Task: estimate the Meep, on r²SCAN with the gap of HSE06 result for the strontium mercury titanium oxide SrHg₃Ti₄O₁₂ (Im-3, #204).
Answer: flat-lens zone efficiency η under 532 nm illumination 69 %

Q: What does Meep, on r²SCAN with the gap of HSE06 give for zinc-blende magnesium telluride?
A: The flat-lens zone efficiency η under 532 nm illumination is 54 %.

Q: What does Meep, on r²SCAN+rVV10 with the gap of HSE06 give for the yttrium aluminum hydride YAlH₆ (R-3m, #166)?
A: The flat-lens zone efficiency η under 532 nm illumination is 60 %.